tetragonal PdTl2Br5Cl (I4mm) | r2SCAN meta-GGA (remark: doubtful: the cell and its end members may not have kept one structure) | E_mix (ref. PdTl2Cl6 and PdTl2Br6, both Fm-3m): 1.642 meV per atom
tetragonal PdTl2Br4Cl2 (I4/mmm) | r2SCAN meta-GGA (remark: doubtful: the cell and its end members may not have kept one structure) | E_mix (ref. PdTl2Cl6 and PdTl2Br6, both Fm-3m): 1.557 meV per atom